Calculated properties

Compound; Space group; Theory; Calculated VBM–CBM gap [eV]
Ag2HgGeTe2S2; C2, no. 5; HSE06; 0.86
ordered Hg0.75Cd0.25O; P-43m, no. 215; HSEsol; 0.00